Computed values

| compound | symmetry | system | theory | remark | result | expt. |
|---|---|---|---|---|---|---|
| KBaSb | P31m | neutral Ba interstitial, 27-atom cell | DD-r²SCANH | doubtful: a hybrid seldom loses a moment, so this one has probably kept a false state from its start | calculated largest gap near EF 0.841 eV; net μ_spin per cell 0.000 μ_B; largest local spin magnetic moment μ_spin 0.026 μ_B | - |
| orthorhombic Sr2Au2Bi(110) surface | Cmmm, #65 | 13.5 Å film | WC | doubtful | work function φ 2.73 eV | - |
| cubic Mg3N2 | Ia-3, #206 | Ni dopant on a Mg site (NiMg), 1 in 24 | r²SCAN+rVV10 | - | energy of substitution 2.64 eV | - |
| hexagonal Zr6Al2P | P-62m, #189 | - | LDA | - | electronic DOS in a window of about ±0.2 eV centered on the Fermi energy 1.089 states/eV per atom | - |
| In3AlSb4 | I-42m | Cd substituting for In (site 2 of 2), 1 in 12 | HSE06 | - | energy of substitution 0.80 eV | - |
| B2 TiCo | Pm-3m, #221 | Lu dopant on a Ti site (LuTi), 1 in 16 | PBEsol | - | electronic DOS in a window of about ±0.4 eV centered on the Fermi energy 1.104 states/eV per atom; spin polarization P close to the Fermi level 9.17 %; largest local spin magnetic moment μ_spin 0.747 μ_B | - |
| NbCo2Ga | Fm-3m | - | BLYP | - | electronic DOS in a window of about ±0.2 eV centered on the Fermi energy 0.426 states/eV per atom; mean Fermi velocity ⟨vF⟩ 2.750 10⁵ m/s; spin polarization P close to the Fermi level 21.96 %; largest local spin magnetic moment μ_spin 0.924 μ_B | - |
| hexagonal TiTa2AlC2 | P63/mmc, #194 | - | HSE06 | - | electronic DOS in a window of about ±0.4 eV centered on the Fermi energy 0.233 states/eV per atom | - |
| BiSeBr | - | neutral Se monovacancy (VSe) in a sheet, 36-atom cell | HSE06 | doubtful | VBM depth below vacuum 5.77 eV | - |
| Sr3Rh4Zn2 | - | (001) film, about 8 Å thick (on the ordered crystal's own axes), with Ir for the outermost Rh | r²SCAN | - | calculated band gap 0.00 eV | - |
| orthorhombic ordered GaP0.5As0.5 | Pca21, #29 | - | HSE06 | - | calculated minimum direct band gap 0.489 eV | GaP0.5As0.5 (alloy, F-43m): smallest direct gap 2.04 eV (polycrystal, 1e+17 carriers per cm³, 300 K, electroreflectance) |
| tetragonal MgFe4Rh5 | P4/mmm, #123 | - | r²SCAN | - | E_form -0.32 eV/atom | - |
| triclinic CuAuB2S4 | P1, #1 | - | r²SCAN | - | hole eff. mass (directional harmonic avg.) 1.167 m0; shear modulus (VRH average) 33.30 GPa; VRH Young's modulus 84.46 GPa; excess enthalpy over a mechanical mixture of P21 CuBS2 and P21 AuBS2 12.12 meV/atom; Poisson's ratio from the Hill-averaged bulk and shear moduli 0.268; longitudinal acoustic velocity (polycrystalline average) 4.570 km s⁻¹ | - |
| trigonal In3N2P | P3m1, #156 | - | r²SCAN+SOC | - | electronic DOS in a window of about ±0.4 eV centered on the Fermi energy 0.065 states/eV per atom | - |
| Hg3Zn4Te7 | Cm | Ag substituting for Zn (site 1 of 4), 1 in 12 | PBEsol | - | calculated highest occupied to lowest unoccupied eigenvalue gap 0.000 eV | - |
| rhombohedral Mg2Co3CuO8 | R3m, #160 | neutral Cu antisite on the Mg site (CuMg) (6-fold site), 28-atom cell | r²SCAN0 | doubtful: the run may have ended in a false, metastable or unconverged electronic or spin state | calculated largest gap near EF 1.402 eV; calculated highest occupied to lowest unoccupied eigenvalue gap 0.000 eV; net μ_spin per cell 1 μ_B; largest local spin magnetic moment μ_spin 1.029 μ_B | - |
| orthorhombic Pt2Cu(100) surface | Cmcm, #63 | 7.5 Å film | r²SCAN | - | work function φ 5.25 eV | - |
| tavorite LiCoSO4F | - | Bi dopant on a Co site (BiCo) (site 1 of 2), 1 in 4 | r²SCAN+rVV10 | - | energy of substitution 1.89 eV | - |
| rhombohedral Ba3As | R-3m, #166 | - | HSE06 | - | electronic DOS in a window of about ±0.2 eV centered on the Fermi energy 0.748 states/eV per atom; mean Fermi velocity ⟨vF⟩ 2.908 10⁵ m/s | - |
| cubic Mo6PtGa | Pm-3, #200 | neutral Ga antisite on the Mo site (GaMo), 32-atom cell | optB88-vdW | - | electronic DOS in a window of about ±0.4 eV centered on the Fermi energy 0.723 states/eV per atom | - |
| L12 FePd3 | Pm-3m | Cd substituting for Fe, 1 in 8 | r²SCAN | - | electronic DOS in a window of about ±0.4 eV centered on the Fermi energy 0.692 states/eV per atom; spin polarization P close to the Fermi level -34.45 %; net μ_spin per cell 30.84 μ_B; largest local spin magnetic moment μ_spin 3.582 μ_B | - |
| SrLa5In4 | P4/mmm | Cd substituting for In (site 2 of 2), 1 in 16 | r²SCAN+rVV10 | - | electronic DOS in a window of about ±0.4 eV centered on the Fermi energy 0.955 states/eV per atom | - |
| Ba4Sn3GeO12 | P1 | - | HSE06 | - | calculated band gap 4.05 eV | - |
| orthorhombic Nb5Sn(100) surface | Cmmm, #65 | 9.2 Å film | MACE-MPA-0 (machine-learned potential) | - | specific surface energy 1.88 J/m2 | - |
| monoclinic SrCaSn2Te4 | P2/m, #10 | neutral Sn antisite on the Te site (SnTe) (next to 2 Ca, 3 Sn and 1 Sr), 32-atom cell | PBEsol | - | calculated largest gap near EF 0.839 eV; calculated highest occupied to lowest unoccupied eigenvalue gap 0.000 eV | - |
| orthorhombic SrSc2O4 | Cmcm, #63 | Y dopant on a Sr site (YSr), 1 in 6 | r²SCAN | - | unit-cell parameter a 3.172 Å; b-axis lattice constant 10.39 Å; lattice parameter c 10.54 Å; mean dopant–neighbour distance over the 6 closest atoms 2.370 Å; per-atom volume change ΔV/V0 -1.329 % | - |
| thortveitite-type Sc2Si2O7 | - | Mn dopant on a Sc site (MnSc), 1 in 6 | r²SCAN | - | net μ_spin per cell 4 μ_B; largest local spin magnetic moment μ_spin 3.754 μ_B | - |
| tetragonal RhNbO4(110) surface | I41md, #109 | 11.9 Å film | WC | doubtful: it includes the strain energy of another functional's geometry | specific surface energy 1.37 J/m2 | - |
| rhombohedral Co3Ga2Al2(0001) surface | R-3m, #166 | 6.4 Å film | SOGGA | - | work function φ 4.65 eV | - |
| monoclinic Sc2Ga2GeO8 | C2/m, #12 | - | B3PW91 | - | calculated largest gap near EF 5.096 eV; calculated highest occupied to lowest unoccupied eigenvalue gap 5.096 eV | - |
| rhombohedral CdCN2(11-20) surface | R-3m, #166 | 5.3 Å film | HSE06 | - | VBM depth below vacuum 5.62 eV | - |
| BaRh4Sn6 | I-42m | (001) surface, 14.4 Å film | PBEsol | - | specific surface energy 1.04 J/m2 | - |